Computed values

With DD-PBE0 on HSE06 geometries, we obtain for W on Hf's site next to a vacancy of O in monoclinic HfO2 in P21/c (charge +1, spin 1/2, on the O site with 4 Hf at a mean 2.20 Å, about C1 symmetry, nucleus: O with 1 W at 1.94 Å and 2 Hf at 2.13 to 2.16 Å, 1.94 Å from the atom with the most spin) (remark: the sign means little, as η is near 1) a ¹⁷O NQCC of 2.44 MHz.
Calculations on the gallium-gallium pair (Ga(Ge)–Ga(Ge)) in argutite (GeO₂) (charge 0, spin 1, about Cs symmetry, nucleus: O with 2 Ge at 1.96 to 2.02 Å and 1 Ga at 2.08 Å, 3.0 Å from the atom with the most spin) with r2SCAN on HSE06 geometries yield a ¹⁷O NQCC of -5.82 MHz and a N↑ − N↓ in the atom's Voronoi cell of 0.580 electrons.
With r2SCAN on HSE06 geometries, we obtain for the carbon-carbon pair (C(O)–C(O)) in HfZrO₄ in No. 7 (polar orthorhombic phase, Hf and Zr in alternate (001) planes, charge -1, spin 1/2, on the O site with 2 Hf and 2 Zr at a mean 2.19 Å and the O site with 2 Hf and 2 Zr at a mean 2.19 Å, about C1 symmetry, nucleus: O with 2 Hf at 2.12 to 2.23 Å and 2 Zr at 2.17 to 2.24 Å, 2.85 Å from the atom with the most spin) (remark: this charge is never the stable one) a ¹⁷O NQCC of -1.32 MHz and a N↑ − N↓ in the atom's Voronoi cell of 0.011 electrons.
Calculations on the yttrium-yttrium pair (Y(Hf)–Y(Hf)) in hafnon (HfSiO₄) (charge 0, spin 1, about C2h symmetry, nucleus: O with 1 Si at 1.60 Å and 2 Hf at 2.13 to 2.29 Å, 2.67 Å from the atom with the most spin, mean of 4 alike) with PBEsol on HSE06 geometries (remark: the sign means little, as η is near 1) yield a ¹⁷O NQCC of 1.88 MHz.
With r2SCAN on HSE06 geometries, we obtain for the carbon-sulfur pair (C(O)–S(O)) in beta-Ga₂O₃ in No. 12 (charge +1, spin 1/2, on the O site with 3 Ga at a mean 1.91 Å and the O site with 3 Ga at a mean 1.91 Å, about C1 symmetry, nucleus: O with 3 Ga at 1.84 to 1.92 Å, 2.9 Å from the atom with the most spin) (remark: this charge is never the stable one) a ¹⁷O NQCC of 6.43 MHz and a N↑ − N↓ in the atom's Voronoi cell of 0.031 electrons.
With r2SCAN on HSE06 geometries, we obtain for Mg on Al's site next to interstitial H in θ-Al2O3 in C2/m (charge -1, spin 1/2, on the Al site with 6 O at a mean 1.93 Å, about C1 symmetry, nucleus: O with 3 Al at 1.76 to 1.82 Å, 2.52 Å from the atom with the most spin) (remark: this charge is never the stable one) a ¹⁷O NQCC of 3.38 MHz and a N↑ − N↓ in the atom's Voronoi cell of 0.043 electrons.
Calculations on the boron-fluorine pair (B(Mg)–F(O)) in MgO (charge +1, spin 1/2, about Cs symmetry, nucleus: O with 1 B at 1.53 Å and 5 Mg at 2.09 to 2.40 Å, 1.53 Å from the atom with the most spin, mean of 2 alike) with r2SCAN on HSE06 geometries yield a ¹⁷O NQCC of -4.20 MHz and a N↑ − N↓ in the atom's Voronoi cell of 0.051 electrons.
Calculations on the fluorine-nitrogen pair (F(O)–N(O)) in monoclinic ZrO₂ (charge -1, spin 1/2, on the O site with 4 Zr at a mean 2.21 Å and the O site with 3 Zr at a mean 2.09 Å, about C1 symmetry, nucleus: O with 4 Zr at 2.14 to 2.27 Å, 3.87 Å from the atom with the most spin) with r2SCAN on HSE06 geometries yield a ¹⁷O NQCC of -0.61 MHz and a N↑ − N↓ in the atom's Voronoi cell of 0.034 electrons.
With r2SCAN on HSE06 geometries, we obtain for Ge on Si's site next to Zr on Si's site in α-quartz SiO2 in P3221 (charge -1, spin 1/2, about C1 symmetry, nucleus: O with 1 Si at 1.59 Å and 1 Ge at 1.81 Å, 1.81 Å from the atom with the most spin) (remark: a lower, rearranged state exists) a ¹⁷O NQCC of -5.12 MHz and a N↑ − N↓ in the atom's Voronoi cell of 0.045 electrons.
Calculations on La on Zr's site in ZrSiO4 in I41/amd (charge +1, spin 1, about C1 symmetry, nucleus: O with 1 Si at 1.66 Å and 2 Zr at 2.23 to 2.29 Å, 5.67 Å from the atom with the most spin) with r2SCAN on HSE06 geometries (remark: the defect's images may have set the spin's place; the sign means little, as η is near 1) yield a ¹⁷O NQCC of -3.21 MHz.
Calculations on the hafnium-yttrium pair (Hf(La)–Y(La)) in hexagonal La₂O₃ in No. 164 (charge 0, spin 1/2, about C1 symmetry, nucleus: O with 1 Y at 2.22 Å and 3 La at 2.34 to 2.38 Å, 4.45 Å from the atom with the most spin, mean of 2 alike) with r2SCAN on HSE06 geometries yield a ¹⁷O NQCC of 0.63 MHz and a N↑ − N↓ in the atom's Voronoi cell of 0.060 electrons.
Calculations on the gallium-hydrogen pair (Ga(Ti)–Hᵢ) in rutile TiO₂ in No. 136 (charge -1, spin 1/2, about C1 symmetry, nucleus: O with 3 Ti at 1.86 to 2.04 Å, 2.04 Å from the atom with the most spin) with HSE06 (remark: the sign means little, as η is near 1) yield a ¹⁷O NQCC of 1.38 MHz and an asymmetry parameter η of 0.91.